HISS gives a Ge vacancy with added H near the interface of pseudomorphic Si0.5Ge0.5 on Si(001) (3.5 Å into the Si0.5Ge0.5 from interface 1) (remark: one site in one model; one charge is only metastable; the same calculation in HSE06 missed its lab check) a (+1/0) charge transition level above the VBM of Si0.5Ge0.5 of -0.15 eV.

HSE06 predicts that a regular Si–Si bond with 2 extra F near the interface of SiO2 on Si0.5Ge0.5(001) strained to the silicon lattice (1.6 Å from interface 1 on the Si0.5Ge0.5 side) (remark: one site in one model; one charge is only metastable; this method missed its lab check) has a (+2/+1) charge transition level above the VBM of Si0.5Ge0.5 of -0.52 eV.